Calculated properties

Q: What does r2SCAN+U+rVV10 give for monoclinic V₂MoO₇ [Cm]?
A: The volume is 11.9 A^3/atom.

Task: estimate the vdW-DF-cx result for BaSbSe2S [P21/c].
Answer: crystallographic density Dx 5.41 g/cm³, ΔE vs. competing phases 4 meV per atom and density of states at the Fermi level 0.21 per eV per atom

Task: estimate the HSE06 result for rhombohedral LaBN₂ [R3̄c].
Answer: calculated energy band gap 3.08 eV

Task: estimate the PBEsol result for LaAl4Si3 [R-3m].
Answer: volume 20.0 A^3/atom